First-principles data

perovskite RbMnF3, manganese-site chromium (Cr_Mn), 1 of 8 replaced by PBE+U => total spin magnetic moment of the cell 1 μ_B, max. atomic spin moment ms 4.674 μ_B
HfTiN (Pmn2_1, orthorhombic) by PW91 => D(E) averaged from about 0.2 eV below to about 0.2 eV above EF 0.474 states/eV per atom
ordered Sn0.5Ge0.5O2 (I-4m2, tetragonal) by MACE-MPA-0 (machine-learned potential) => mean atomic volume 12.6 Å3/atom
MgPbSeTe (R3m) by r2SCAN meta-GGA => mean atomic volume 27.7 Å3/atom
CdZnS2 (R3m) by HSE06@PBE => theoretical E_gap 2.21 eV
beta-GaS (P63/mmc) by LDA (VWN) => theoretical maximum gap around the Fermi energy 1.468 eV, theoretical HOMO-LUMO energy gap ΔEHL 1.468 eV [observed: band gap = 2.5 eV]
Ga2NAs (R3m, rhombohedral) by PBE+D3(BJ) (remark: doubtful: it includes the strain energy of another functional's geometry) => formation energy 0.15 eV per atom
MoHf2C3 (P6_3mc, hexagonal), carbon-site nitrogen (N_C) (next to 1 Hf and 3 Mo), 16.7% N-doped by DFT (PBEsol) => cell length a 3.534 angstrom, lattice parameter c 15.79 angstrom, average nearest-neighbor distance at the 4-coordinate dopant site 2.103 angstrom, atomic volume change ΔΩ/Ω0 -0.378 %
15R-SiC, carbon-site boron (B_C) (site 2 of 5), 1 of 20 replaced by SevenNet-0 (machine-learned potential) => ΔE_sub 1.59 eV
MnBi2Te4 (R-3m), neutral Te vacancy (next to 3 Bi), 28-atom cell by DFT-LDA => total spin magnetic moment of the cell 20 μ_B, max. atomic spin moment ms 4.095 μ_B
Cd6Te5Se (Cm, monoclinic) by DFT (PBEsol) => effective mass of electrons 0.06 m₀
wurtzite BP (11-20) surface, 11.2 Å thick by DFT (PBE) => ⟨dNN⟩ 1.925 angstrom, extent of the slab's atomic coordinates along the surface normal 9.707 angstrom, closest atom–atom distance 1.864 angstrom
YLaGe2O7 (C2, monoclinic) by MACE-MPA-0 (machine-learned potential) => shear modulus (VRH average) 30.56 GPa, polycrystalline Young's modulus (Hill) 83.57 GPa, highest phonon frequency at q = 0 for the cell used in the calculation 791.6 cm-1
WMoS4 (P-6m2), neutral Cu interstitial, 24-atom cell, from the pure elements by DFT (PBE) (remark: doubtful: it includes the strain energy of another functional's geometry) => energy of formation 1.67 eV
cubic CsO4Cl by PBE0@PBE (remark: doubtful: the cell's symmetry or starting geometry may have kept it from a lower structure) => theoretical E_gap 7.98 eV
LiMnAs (P4/nmm), Sn substituting for As, 12.5% Sn by DFT (PBEsol) (remark: not the ground state) => cell length a 3.900 angstrom, lattice parameter c 6.182 angstrom, average nearest-neighbor distance at the 8-coordinate dopant site 2.648 angstrom, atomic volume change ΔΩ/Ω0 4.766 %
W12TaMo (P-1, triclinic) by PET-OMat-S (machine-learned potential) => formation energy -0.04 eV per atom
CuInSnO4 (Imma) by MACE-MPA-0 (machine-learned potential) => formation energy -1.31 eV per atom
ordered Hf0.5Zr0.5S2 (C2/m, monoclinic) by PBE+D3(BJ) => cell length a 13.07 angstrom, b-axis lattice constant 3.616 angstrom, lattice parameter c 12.53 angstrom, ρ_calc 5.088 g/cm3, ⟨dNN⟩ 2.541 angstrom, angle between the a and c axes of the conventional cell 118.6 °
Ba2AlAs, thin film exposing the (010) face, about 8 Å thick, orientation given in the ordered crystal's axes, with tin in place of the outermost aluminum by DFT (PBE) => D(E) averaged from about 0.2 eV below to about 0.2 eV above EF 0.865 states/eV per atom
ordered AlAs0.75Sb0.25 (R3m, rhombohedral), arsenic-site tellurium (Te_As) (site 2 of 3), 1 of 12 replaced by r2SCAN meta-GGA (remark: doubtful: it includes the strain energy of another functional's geometry) => ΔE_sub 1.34 eV
C (Fmmm, orthorhombic), neutral native carbon interstitial (C_i), 24-atom host supercell by SCC-DFTB+LJ (tight binding) => total spin magnetic moment of the cell 0.000 μ_B, max. atomic spin moment ms 0.000 μ_B
InGaP2 (Amm2) by revTPSS => theoretical E_gap 1.11 eV [observed: Ga0.5In0.5P (alloy, F-43m): band gap = 1.9 eV (298 K, direct, random alloy (disordered Ga/In))]
Pb2AlNbO6 (Pm) by DFT (PBEsol) => theoretical maximum gap around the Fermi energy 1.502 eV, theoretical HOMO-LUMO energy gap ΔEHL 1.502 eV